Calculated properties

orthorhombic TlCuHfSe3 (space group Cmcm), copper-site zinc, on 1 of 6 sublattice sites | hybrid DFT (HSE06) | energy of substitution 0.45 eV
monoclinic Bi2SbGaTe6 (space group Pm), atomically thin sheet, 2 layers thick | DFT (PBEsol) | VBM depth below vacuum 4.99 eV
tetragonal Ta2Mo3 (101) surface (space group P4/mmm), film thickness 12.5 Å | DFT (PBEsol) | work function Φ 3.77 eV
monoclinic InGa3Al2N6 (space group P2), neutral missing nitrogen atom (next to 1 Al, 2 Ga and 1 In), vs. pure elements, 24 atoms/cell | SevenNet-0 (machine-learned potential) | ΔEf 3.54 eV
monoclinic Sr3RuC4 (010) surface (space group C2/m), film thickness 9.4 Å | MS-PBEl | electronic DOS in a window of about ±0.2 eV centered on the Fermi energy 0.654 states/eV per atom
orthorhombic TiNbCo2Cu (space group Pmc2_1) | hybrid DFT (HSE06) | calculated electronic band gap 0.00 eV
tetragonal LaRhNiSi2 (space group P4/nmm) | DFT (PBEsol) | electronic DOS in a window of about ±0.2 eV centered on the Fermi energy 0.416 states/eV per atom
tetragonal MnAgZn (space group P4/nmm) | hybrid DFT (HSE06) | electronic DOS in a window of about ±0.4 eV centered on the Fermi energy 0.389 states/eV per atom